r²SCAN+rVV10 gives C8H14N6S2Zn (space group P-1) a per-atom electron population of the occupied H(1s) states of 0.6, an occupied H 1s band centre relative to the VBM of -5.91 eV, a per-atom electron population of the occupied S(3p) states of 4.6 and an occupied S 3p band centre relative to the VBM of -2.70 eV.

r²SCAN+rVV10 gives monoclinic C14H12CdN4O5S2 (space group C2/c) a per-atom electron population of the occupied N(2p) states of 3.6, an occupied N 2p band centre relative to the VBM of -3.70 eV, a per-atom electron population of the occupied H(1s) states of 0.6, an occupied H 1s band centre relative to the VBM of -6.60 eV, a per-atom electron population of the occupied S(3p) states of 4.4 and an occupied S 3p band centre relative to the VBM of -1.76 eV.

r²SCAN predicts that trigonal potassium scandium double molybdate (KScMo2O8) (space group P-3m1) has a per-atom electron population of the occupied O(2p) states of 4.8 and an occupied O 2p band centre relative to the VBM of -1.70 eV.

r²SCAN predicts that Sc4NCl6 (space group Pbam) has a per-atom electron population of the occupied Sc(3d) states of 1.6, a Sc 3d-band center vs. E_F (occupied states) of -3.45 eV, a per-atom electron population of the occupied N(2p) states of 4.3, a N 2p-band center vs. E_F (occupied states) of -4.58 eV, a per-atom electron population of the occupied Cl(3p) states of 5.4 and a Cl 3p-band center vs. E_F (occupied states) of -5.76 eV.

r²SCAN predicts that trigonal Ga2Ir2MgY (space group P-3m1) has a per-atom electron population of the occupied Y(4d) states of 2.0, an Y 4d-band center vs. E_F (occupied states) of -2.58 eV, a per-atom electron population of the occupied Ir(5d) states of 8.2, an Ir 5d-band center vs. E_F (occupied states) of -2.77 eV, a per-atom electron population of the occupied Ga(4s) states of 1.2 and a Ga 4s-band center vs. E_F (occupied states) of -7.31 eV.

r²SCAN gives orthorhombic In3Au3Eu (space group Pmmn) a per-atom electron population of the occupied Eu(5d) states of 1.5, a Eu 5d-band center vs. E_F (occupied states) of -3.21 eV, a per-atom electron population of the occupied Eu(4f) states of 6.9, a Eu 4f-band center vs. E_F (occupied states) of -0.37 eV, a per-atom electron population of the occupied Au(5d) states of 9.6 and an Au 5d-band center vs. E_F (occupied states) of -4.92 eV.

r²SCAN predicts that Pd3Pt3Cu2 (space group Pmmm) has a per-atom electron population of the occupied Pd(4d) states of 9.3, a Pd 4d-band center vs. E_F (occupied states) of -2.95 eV, a per-atom electron population of the occupied Pt(5d) states of 9.0, a Pt 5d-band center vs. E_F (occupied states) of -3.16 eV, a per-atom electron population of the occupied Cu(3d) states of 9.7 and a Cu 3d-band center vs. E_F (occupied states) of -2.25 eV.

r²SCAN+rVV10 gives monoclinic (NH4)2CdNi(SCN)6 (space group P21/c) a per-atom electron population of the occupied N(2p) states of 3.8, an occupied N 2p band centre relative to the VBM of -5.10 eV, a per-atom electron population of the occupied H(1s) states of 0.5, an occupied H 1s band centre relative to the VBM of -8.74 eV, a per-atom electron population of the occupied S(3p) states of 4.4 and an occupied S 3p band centre relative to the VBM of -2.42 eV.

r²SCAN predicts that D023 Pd3Mn has a per-atom electron population of the occupied Mn(3d) states of 5.4, a Mn 3d-band center vs. E_F (occupied states) of -2.96 eV, a per-atom electron population of the occupied Pd(4d) states of 9.4 and a Pd 4d-band center vs. E_F (occupied states) of -2.67 eV.

r²SCAN predicts that tetragonal CuNiSrGe2 (space group I-4m2) has a per-atom electron population of the occupied Ni(3d) states of 8.9, a Ni 3d-band center vs. E_F (occupied states) of -1.78 eV, a per-atom electron population of the occupied Cu(3d) states of 9.7, a Cu 3d-band center vs. E_F (occupied states) of -3.48 eV, a per-atom electron population of the occupied Ge(4s) states of 1.6 and a Ge 4s-band center vs. E_F (occupied states) of -8.76 eV.

r²SCAN predicts that DyCu3Ga2 (space group P6/mmm) has a per-atom electron population of the occupied Ga(4p) states of 2.6 and a Ga 4p-band center vs. E_F (occupied states) of -3.52 eV.

r²SCAN+rVV10 gives orthorhombic C6H8BrN (space group Pnma) a per-atom electron population of the occupied Br(4p) states of 5.7 and an occupied Br 4p band centre relative to the VBM of -0.16 eV.

r²SCAN predicts that monoclinic IrCoZr2As2 (space group Pm) has a per-atom electron population of the occupied As(4s) states of 1.6, an occupied As 4s band centre relative to the VBM of -11.63 eV, a per-atom electron population of the occupied As(4p) states of 3.7 and an occupied As 4p band centre relative to the VBM of -3.82 eV.

r²SCAN predicts that orthorhombic Au3AgLa2 (space group Imm2) has a per-atom electron population of the occupied La(5d) states of 2.2, a La 5d-band center vs. E_F (occupied states) of -2.62 eV, a per-atom electron population of the occupied La(4f) states of 0.2, a La 4f-band center vs. E_F (occupied states) of -2.52 eV, a per-atom electron population of the occupied Ag(4d) states of 9.8 and an Ag 4d-band center vs. E_F (occupied states) of -5.12 eV.

r²SCAN predicts that monoclinic ZrPdLi4O6 (space group C2) has a per-atom electron population of the occupied Pd(4d) states of 7.9, an occupied Pd 4d band centre relative to the VBM of -3.61 eV, a per-atom electron population of the occupied Zr(4d) states of 1.8, an occupied Zr 4d band centre relative to the VBM of -3.35 eV, a per-atom electron population of the occupied O(2p) states of 5.0 and an occupied O 2p band centre relative to the VBM of -2.28 eV.

r²SCAN gives In13Sn3 (space group Amm2) a per-atom electron population of the occupied Sn(5p) states of 2.3 and a Sn 5p-band center vs. E_F (occupied states) of -2.94 eV.

r²SCAN gives KCa4(BO3)3 (space group Ama2) a per-atom electron population of the occupied K(3p) states of 5.9, an occupied K 3p band centre relative to the VBM of -12.27 eV, a per-atom electron population of the occupied B(2p) states of 1.0, an occupied B 2p band centre relative to the VBM of -4.08 eV, a per-atom electron population of the occupied O(2p) states of 5.1 and an occupied O 2p band centre relative to the VBM of -2.42 eV.

r²SCAN gives GdFe2B2 (space group I4/mmm) a per-atom electron population of the occupied B(2p) states of 2.6 and a B 2p-band center vs. E_F (occupied states) of -3.22 eV.

r²SCAN+rVV10 predicts that monoclinic TiCsP2S8 (space group Cc) has a per-atom electron population of the occupied Cs(5p) states of 6.0, an occupied Cs 5p band centre relative to the VBM of -7.32 eV, a per-atom electron population of the occupied Ti(3d) states of 2.6, an occupied Ti 3d band centre relative to the VBM of -2.39 eV, a per-atom electron population of the occupied P(3p) states of 2.8 and a per-atom electron population of the occupied S(3p) states of 4.5.

r²SCAN+rVV10 gives rhombohedral Bi3CeTl3Se8 (space group R-3m) a per-atom electron population of the occupied Bi(6s) states of 2.0, an occupied Bi 6s band centre relative to the VBM of -10.39 eV, a per-atom electron population of the occupied Bi(6p) states of 2.3, a per-atom electron population of the occupied Se(4p) states of 4.5 and an occupied Se 4p band centre relative to the VBM of -2.24 eV.

r²SCAN predicts that tetragonal Sn4InV (space group P4/mcc) has a per-atom electron population of the occupied V(3d) states of 4.0, a V 3d-band center vs. E_F (occupied states) of -1.55 eV, a per-atom electron population of the occupied In(5s) states of 1.3, an In 5s-band center vs. E_F (occupied states) of -4.81 eV, a per-atom electron population of the occupied In(5p) states of 1.8 and an In 5p-band center vs. E_F (occupied states) of -4.11 eV.

r²SCAN predicts that Ba2Ga7Ge (space group P-4m2) has a per-atom electron population of the occupied Ge(4s) states of 1.5, a Ge 4s-band center vs. E_F (occupied states) of -8.21 eV, a per-atom electron population of the occupied Ge(4p) states of 2.8 and a Ge 4p-band center vs. E_F (occupied states) of -3.31 eV.

r²SCAN+U gives orthorhombic VFeCsF6 (space group Imma) a per-atom electron population of the occupied Cs(5p) states of 6.0, an occupied Cs 5p band centre relative to the VBM of -8.20 eV, a per-atom electron population of the occupied Fe(3d) states of 6.1, an occupied Fe 3d band centre relative to the VBM of -3.23 eV, a per-atom electron population of the occupied V(3d) states of 2.9 and an occupied V 3d band centre relative to the VBM of -2.83 eV.

r²SCAN predicts that NbFe4Ga (space group F-43m) has a per-atom electron population of the occupied Nb(4d) states of 4.4, a Nb 4d-band center vs. E_F (occupied states) of -2.74 eV, a per-atom electron population of the occupied Fe(3d) states of 6.8, a Fe 3d-band center vs. E_F (occupied states) of -2.58 eV, a per-atom electron population of the occupied Ga(4s) states of 1.2 and a Ga 4s-band center vs. E_F (occupied states) of -7.52 eV.

r²SCAN predicts that rhombohedral SnZn2Au4Ca (space group R-3m) has a per-atom electron population of the occupied Sn(5p) states of 2.9 and a Sn 5p-band center vs. E_F (occupied states) of -3.15 eV.

r²SCAN+rVV10 gives tetragonal Y2La2O (space group P4/mmm) a per-atom electron population of the occupied O(2p) states of 4.8 and an O 2p-band center vs. E_F (occupied states) of -4.89 eV.

r²SCAN predicts that orthorhombic IrRhCuS4 (space group Imma) has a per-atom electron population of the occupied S(3p) states of 4.5 and a S 3p-band center vs. E_F (occupied states) of -4.15 eV.

r²SCAN+rVV10 predicts that C17H11CoN3O4 (space group Pc) has a per-atom electron population of the occupied N(2p) states of 3.4, an occupied N 2p band centre relative to the VBM of -5.25 eV, a per-atom electron population of the occupied H(1s) states of 0.6 and an occupied H 1s band centre relative to the VBM of -6.73 eV.

r²SCAN gives tetragonal CuNi2Sc (space group P4/mmm) a per-atom electron population of the occupied Sc(3d) states of 2.1, a Sc 3d-band center vs. E_F (occupied states) of -3.28 eV, a per-atom electron population of the occupied Ni(3d) states of 8.9, a Ni 3d-band center vs. E_F (occupied states) of -2.43 eV, a per-atom electron population of the occupied Cu(3d) states of 9.7 and a Cu 3d-band center vs. E_F (occupied states) of -3.94 eV.

r²SCAN gives trigonal PtRaTeO6 (space group P312) a per-atom electron population of the occupied O(2p) states of 5.0 and an occupied O 2p band centre relative to the VBM of -3.22 eV.

r²SCAN+rVV10 predicts that monoclinic SnPuK2S4 (space group P2/m) has a per-atom electron population of the occupied K(3p) states of 6.0, an occupied K 3p band centre relative to the VBM of -13.96 eV, a per-atom electron population of the occupied Pu(6d) states of 2.3, a per-atom electron population of the occupied Pu(5f) states of 5.1, an occupied Pu 5f band centre relative to the VBM of -1.55 eV and a per-atom electron population of the occupied Sn(5s) states of 1.8.

r²SCAN predicts that rhombohedral Sn2Au4MgLa (space group R-3m) has a per-atom electron population of the occupied Sn(5s) states of 1.6, a Sn 5s-band center vs. E_F (occupied states) of -7.61 eV, a per-atom electron population of the occupied Sn(5p) states of 3.1 and a Sn 5p-band center vs. E_F (occupied states) of -3.35 eV.